Computed values

Within r2SCAN meta-GGA, the Cu16Cd7MnSi8S32 (100) surface (Cm) is found to have a surface formation energy of 0.25 J m-2.
NdRh3B2 (P6/mmm) was studied in r2SCAN+rVV10, where its G-modulus equals 98 GPa and its Young's modulus equals 256 GPa.